DFT-HSE06 predicts that Mg2CaBN3 (space group P6_3/mmc) has a computed smallest direct gap of 1.949 eV.